Computed values

With r²SCAN, we obtain for KNa2PO4 (Pmn2_1) a magnetic moment per atom of 0.00 Bohr magnetons per atom.
Calculations on Cu2MgO4 (P2/c) with r²SCAN yield a magnetic moment per atom of 0.00 Bohr magnetons per atom.
With r²SCAN, we obtain for BaY2ZrTe6 (P-31m) a magnetic moment per atom of 0.00 Bohr magnetons per atom.
With r²SCAN, we obtain for Ba2LaGaO5 (P2_1/c) a magnetic moment per atom of 0.00 Bohr magnetons per atom.
With r²SCAN+U, we obtain for Lu2MoO6 (P321) a magnetic moment per atom of 0.00 Bohr magnetons per atom.
With r²SCAN, we obtain for LiPd2Ag2 (P63/mmc) a magnetic moment per atom of 0.00 Bohr magnetons per atom.
With HSE06+D3, we obtain for Si(SeO3)2 (P4_2/m) a magnetic moment per atom of 0.00 Bohr magnetons per atom.
With r²SCAN+rVV10, we obtain for ScHfTiB6 (P-6m2) a magnetic moment per atom of 0.00 Bohr magnetons per atom.
Calculations on ordered Ge0.5Si0.5O2 (P2/c) with r²SCAN yield a magnetic moment per atom of 0.00 Bohr magnetons per atom.
With vdW-DF-cx, we obtain for β-Hg a magnetic moment per atom of 0.00 Bohr magnetons per atom.
Calculations on Pd3SnO8 (Pmn21) with r²SCAN yield a magnetic moment per atom of 0.00 Bohr magnetons per atom.
With PBE0, we obtain for Li6TaTe4I3 (R3) a magnetic moment per atom of 0.00 Bohr magnetons per atom.
With r²SCAN, we obtain for TeI2 (P4_2/mnm) a magnetic moment per atom of 0.00 Bohr magnetons per atom.
Calculations on KGeNbO5 (Pnma) with r²SCAN+rVV10 yield a magnetic moment per atom of 0.00 Bohr magnetons per atom.
With r²SCAN+rVV10, we obtain for ScBr3 (P6_3/mcm) a magnetic moment per atom of 0.00 Bohr magnetons per atom.
With r²SCAN, we obtain for Ti3P-type Nb3Si (P4_2/n) a magnetic moment per atom of 0.00 Bohr magnetons per atom.